DFT (r2SCAN) run on CoCu7 [Fm-3m] (remark: not the ground state; doubtful) finished: volume = 12 Å³/atom
PET-MAD-S 1.6 (machine-learned potential) run on BaHfN₂ [I4̄2d] finished: volume = 19 Å³/atom